With r²SCAN, we obtain for monoclinic Ni8SiAs2 (space group C2/m) a theoretical energy gap of 0.00 eV.
Calculations on rhombohedral Sr2IrAl (space group R3m) with r2SCAN+rVV10 yield an elastic modulus c11 of 72.5 GPa, an elastic modulus c12 of 44.2 GPa, an elastic modulus c13 of 11.5 GPa, an elastic modulus c33 of 35.0 GPa, an elastic modulus c44 of 4.7 GPa and an elastic modulus c14 of 1.9 GPa.
Calculations on trigonal Ti3TaGa2C2 (space group P3m1) with r²SCAN yield an elastic modulus c11 of 337 GPa, an elastic modulus c12 of 76.4 GPa, an elastic modulus c13 of 94.5 GPa, an elastic modulus c33 of 291 GPa, an elastic modulus c44 of 125 GPa and an elastic modulus c14 of -4.0 GPa.
With r2SCAN+rVV10, we obtain for triclinic C26H18Cl6N2O2 (space group P-1) a first-neighbor distance r(C–H) of 1.08 Å, a first-neighbor distance r(C–N) of 1.31 Å, a first-neighbor distance r(C–O) of 1.36 Å, a smallest carbon–carbon separation d_min of 1.37 Å and a first-neighbor distance r(C–Cl) of 1.77 Å.
With r²SCAN, we obtain for trigonal LaScRuO6 (space group P312) a real part of the dielectric constant at a wavelength of 633 nm of 7.7 and an optical dielectric constant (imaginary part, 633 nm) of 2.2.
Calculations on trigonal Ti3VSn2N2 (space group P3m1) with r²SCAN yield a Ti 3d PDOS per atom integrated over occupied states of 2.8, a mean energy of the filled titanium 3d states measured from the Fermi level of -2.69 eV, a V 3d PDOS per atom integrated over occupied states of 3.8, a mean energy of the filled vanadium 3d states measured from the Fermi level of -2.33 eV, a Sn 5s PDOS per atom integrated over occupied states of 1.4 and a mean energy of the filled tin 5s states measured from the Fermi level of -7.95 eV.
Calculations on tetragonal Zr12InAl3 (space group P4/mmm) with r²SCAN yield a Zr 4d projected DOS at the Fermi level (states/eV per Zr atom) of 0.75, an In 5s projected DOS at the Fermi level (states/eV per In atom) of 0.014, an In 5p projected DOS at the Fermi level (states/eV per In atom) of 0.22 and an Al 3p projected DOS at the Fermi level (states/eV per Al atom) of 0.20.
Calculations on monoclinic Hf2Mn4Ga3C3 (space group C2/c) with r²SCAN yield a Vzz(Hf) of -3.54 ×10²¹ V/m², a Hf-site field-gradient asymmetry parameter of 0.28, an absolute value of eQV_zz/h at the hafnium nucleus of 288 MHz and a highest nuclear quadrupole resonance frequency of hafnium of 61.3 MHz.
Calculations on hexagonal Ba4SrGa5Sn (space group P-6m2) with r²SCAN yield a position of the reflectivity dip of 420 nm and a reflectance at the dip of 48 %.
Calculations on triclinic AlGe (space group P-1) with r²SCAN yield a real part of the dielectric constant at a wavelength of 633 nm of 18 and an optical dielectric constant (imaginary part, 633 nm) of 31.
Calculations on Mg3Ir4Al (space group P4/mmm) with r²SCAN yield an absorptive part of the interband relative permittivity at 0.5 eV of 46, an absorptive part of the interband relative permittivity at 0.75 eV of 23, an absorptive part of the interband relative permittivity at 1 eV of 8.4, an absorptive part of the interband relative permittivity at 1.25 eV of 6.1, an absorptive part of the interband relative permittivity at 1.5 eV of 6.0 and an absorptive part of the interband relative permittivity at 2 eV of 10.
Calculations on trigonal RaBi2O6 (space group P-31m) with r²SCAN yield a mh (∥ ab) of 3.4 mₑ and a hole effective mass along the c axis of 2.7 mₑ.
With r²SCAN, we obtain for hexagonal Sr5Ga5Si (space group P-6m2) a mean atomic volume of 26.6 Å^3/atom.
Calculations on RbAgReBr6 (space group P-31c) with r2SCAN+rVV10 yield a first-neighbor distance r(Re–Br) of 2.52 Å, a first-neighbor distance r(Ag–Br) of 2.85 Å and a first-neighbor distance r(Rb–Br) of 3.35 Å.
With r²SCAN, we obtain for hexagonal TmPdIn (space group P-62m) a Tm 5d projected DOS at the Fermi level (states/eV per Tm atom) of 0.94, a Pd 4d projected DOS at the Fermi level (states/eV per Pd atom) of 0.16, an In 5s projected DOS at the Fermi level (states/eV per In atom) of 0.026 and an In 5p projected DOS at the Fermi level (states/eV per In atom) of 0.70.
Calculations on trigonal YScCu2Sn2 (space group P3m1) with r²SCAN yield an average Y Bader charge of 1.62 e, an average Sc Bader charge of 1.53 e, an average Cu Bader charge of -0.66 e and an average Sn Bader charge of -0.92 e.
Calculations on orthorhombic HoMoC2 (space group Pnma) with r²SCAN yield an unscreened Drude ħω_p of 3.31 eV, a lowest bare plasma energy over all polarisations of 2.76 eV, a position of the lowest plasmon resonance of 17.13 eV, a solar absorptance αs (opaque) of 49 %, a T_vis of a 10 nm film of 26 % and a hyperbolic bandwidth of 0.00 eV.
Calculations on Sc3Mg13 (space group Amm2) with r²SCAN yield an elastic modulus c11 of 94.2 GPa, an elastic modulus c12 of 36.1 GPa, an elastic modulus c13 of 8.8 GPa, an elastic modulus c22 of 47.3 GPa, an elastic modulus c23 of 44.4 GPa and an elastic modulus c33 of 74.0 GPa.
Calculations on tetragonal LaAuAl3 (space group I4mm) with r²SCAN yield a mean atomic volume of 20.8 Å^3/atom.
Calculations on rhombohedral RbRu2O8 (space group R-3m) with r²SCAN yield a Ru local moment of 0.20 μB.
With r²SCAN, we obtain for Cu6MnWSe8 (space group P-4m2) a logarithmic volume derivative of the magnetic moment of -0.15 and a bulk modulus −V(∂P/∂V) of 37.0 GPa.
With r2SCAN+rVV10, we obtain for tetragonal CaY2O2 (space group I4/mmm) a Vzz(Ca) of -2.47 ×10²¹ V/m², a Ca-site field-gradient asymmetry parameter of 0.00, an absolute value of eQV_zz/h at the calcium nucleus of 2.43 MHz, a highest nuclear quadrupole resonance frequency of calcium of 0.521 MHz, a Vzz(Y) of 2.36 ×10²¹ V/m² and an Y-site field-gradient asymmetry parameter of 0.00.
Calculations on CaV2(P2O7)2 (space group P-1) with r2SCAN+U yield a net spin moment of 0.19 Bohr magnetons per atom.
Calculations on rhombohedral RbCuIn2Br8 (space group R-3) with r2SCAN+rVV10 yield a me* of 0.40 mₑ.